gaseous HfCp2(OH), name: bis(cyclopentadienyl)(hydroxo)hafnium by B2GP-PLYP-D3(BJ)//ωB97X-D3(BJ) (remark: not checked against measurements) → vertical ionization energy 5.51 eV, adiabatic ionization energy (AIE) 5.46 eV
dissociative electron attachment to gas-phase YHCl2 yielding Cl⁻ and YHCl by CCSD(T)//ωB97X-D3(BJ) (remark: not checked against measurements) → minimum energy thermochemically required for the reaction at 0 K 1.87 eV